compound  space group  functional  remark  result
Li6Po2Se  #139  r²SCAN  -  mean Bader atomic volume of lithium 4.1 Å3; mean Bader atomic volume of polonium 63.4 Å3; mean Bader atomic volume of selenium 51.9 Å3
BaGeN2  #122  r²SCAN  -  electron mass m* in the basal (ab) plane 1.2 m_0; effective mass of electrons along the crystallographic c axis 0.79 m_0
ScMg3Ag2  #194  r²SCAN  -  formation enthalpy -0.15 eV per atom
VFeAl12  Amm2  r²SCAN  -  stiffness coefficient c11 172 GPa; stiffness coefficient c12 48.9 GPa; stiffness coefficient c13 81.7 GPa; stiffness coefficient c22 227 GPa; stiffness coefficient c23 51.2 GPa; stiffness coefficient c33 187 GPa
AsSO5  #2  r²SCAN shifted to the HSE06 gap  -  index of refraction at 36° to the a-axis for a wavelength of 589 nm 1.90; n(589 nm) at 15° from the b axis 1.96; index of refraction at 589 nm for light polarized 13° from the c-axis 2.26
CsSb4O6Br  #191  HSE06  -  theoretical energy gap 3.76 eV
AuRhS2  #15  r²SCAN  -  mean Bader atomic volume of gold 24.1 Å3; mean Bader atomic volume of rhodium 13.8 Å3; mean Bader atomic volume of sulfur 18.0 Å3
Ti8Co3Ag  P4/mmm  r²SCAN  -  stiffness coefficient c11 248 GPa; stiffness coefficient c12 61.2 GPa; stiffness coefficient c13 99.2 GPa; stiffness coefficient c33 187 GPa; stiffness coefficient c44 84.0 GPa; stiffness coefficient c66 59.5 GPa
K4NaH5  R-3m  HSE06  -  theoretical lowest direct bandgap 4.50 eV; theoretical E_g (with SOC) 4.46 eV
HoPd2Ge  Pnma  r²SCAN  -  shear modulus G 47.4 GPa; Young's modulus E 127 GPa; ν 0.34; density ρ 10.4 g/cm^3; bulk modulus 130 GPa; A_U 0.19
Y2CuZn3  #25  r²SCAN  -  main component V_zz of the EFG tensor at Cu 7.17 ×10²¹ V/m²; quadrupole asymmetry parameter for copper 0.16; magnitude of the Cu quadrupole coupling constant 38.1 MHz; highest pure quadrupole resonance frequency of copper 19.1 MHz
Cr3CoAs4  #10  r²SCAN  -  PDOS(E_F) of chromium 3d orbitals per eV per atom of Cr 0.41; PDOS(E_F) of cobalt 3d orbitals per eV per atom of Co 0.69; PDOS(E_F) of arsenic 4s orbitals per eV per atom of As 0.025; PDOS(E_F) of arsenic 4p orbitals per eV per atom of As 0.25
NbPt9Zn2  P4/mmm  r²SCAN  -  mean atomic volume 15.1 A^3/atom
Li3SmTe3  #148  r²SCAN+rVV10  -  main component V_zz of the EFG tensor at Li -0.019 ×10²¹ V/m²; quadrupole asymmetry parameter for lithium 0.45; magnitude of the Li quadrupole coupling constant 0.018 MHz; highest pure quadrupole resonance frequency of lithium 0.010 MHz; main component V_zz of the EFG tensor at Te -4.27 ×10²¹ V/m²; quadrupole asymmetry parameter for tellurium 0.81
Ti4GaSiN2  P-6m2  r²SCAN  -  mean interband ε″ (800–2500 nm) 37
Sr4Te2SeS  #10  r²SCAN+rVV10  -  stiffness coefficient c11 76.5 GPa; stiffness coefficient c12 21.8 GPa; stiffness coefficient c13 29.1 GPa; stiffness coefficient c22 76.5 GPa; stiffness coefficient c23 29.2 GPa; stiffness coefficient c33 69.5 GPa
Cr2TiO5  #15  r²SCAN+U  -  hole eff. mass (7° from c) 10 m_0; valence-band hole effective mass at an angle of 7° to the reciprocal axis a* 20 m_0; effective hole mass parallel to b 20 m_0
MnOF  #6  r²SCAN+U  -  magnetic moment 0.67 μB per atom
Y11Ir4In9  #65  r²SCAN  -  number of electrons in occupied 5p states per In atom 2.3; occupied In 5p band centre relative to E_F -2.23 eV
Y2Ru3Rh  #166  r²SCAN  -  number of electrons in occupied 4d states per Y atom 2.0; occupied Y 4d band centre relative to E_F -2.30 eV; number of electrons in occupied 4d states per Ru atom 7.3; occupied Ru 4d band centre relative to E_F -2.49 eV; number of electrons in occupied 4d states per Rh atom 8.3; occupied Rh 4d band centre relative to E_F -2.46 eV
pyrochlore terbium stannate  -  r²SCAN shifted to the HSE06 gap  4f levels left out  n_∞ 1.95; electronic contribution to the dielectric constant 3.79; refractive index n (λ = 589 nm) 1.98; Abbe number V_d 43; direct absorption onset at α = 1 μm⁻¹ 5.14 eV; theoretical blueshift of the absorption onset from the bandgap 0.60 eV
K5AlW6O22  #5  r²SCAN shifted to the HSE06 gap  -  real part of the refractive index for E ∥ a at 589 nm 1.88; index of refraction at 589 nm for light polarized perpendicular to the ab-plane 1.91; RI at 589 nm (along b) 1.92
Ti6Sn2C  #164  r²SCAN  -  PDOS(E_F) of titanium 3d orbitals per eV per atom of Ti 0.78; PDOS(E_F) of tin 5s orbitals per eV per atom of Sn 0.003; PDOS(E_F) of tin 5p orbitals per eV per atom of Sn 0.053; PDOS(E_F) of carbon 2p orbitals per eV per atom of C 0.048
AgAlCr4S8  #216  r²SCAN  -  mean local plus induced spin moment per Cr atom 3 Bohr magnetons